We ran MACE-MPA-0 (machine-learned potential) on the titanium cobalt silicide TiCoSi in No. 189 and found that its volume per atom is 12.9 A^3/atom.

We ran rev-vdW-DF2 on the indium gallium telluride InGaTe2 in No. 187 and found that its G_VRH is 13.45 GPa, its Young's modulus (Voigt–Reuss–Hill average) is 33.66 GPa, its elastic stiffness constant C11 is 56.85 GPa, its elastic stiffness constant C12 is 16.58 GPa, its elastic stiffness constant C13 is 8.93 GPa and its elastic stiffness constant C33 is 31.30 GPa.